At the r2SCAN on HSE06 geometries level, interstitial Ir in monoclinic HfO2 (space group P21/c) (charge +2, spin 1/2, about Ci symmetry, nucleus: O with 4 Hf at 2.19 to 2.28 Å, 2.64 Å from the atom with the most spin, mean of 2 alike) shows a net spin on the atom (in its Voronoi cell) of 0.094 electrons.

At the r2SCAN on HSE06 geometries level, B on C's site next to P on Si's site in 4H-SiC (space group P63mc) (4H polytype, charge +1, spin 1/2, on the quasi-cubic site of C and the quasi-cubic site of Si, about C1 symmetry, nucleus: P with 3 C at 1.82 Å and 1 B at 1.87 Å, part of the defect, 1.87 Å from the atom with the most spin) shows a net spin on the atom (in its Voronoi cell) of 0.003 electrons.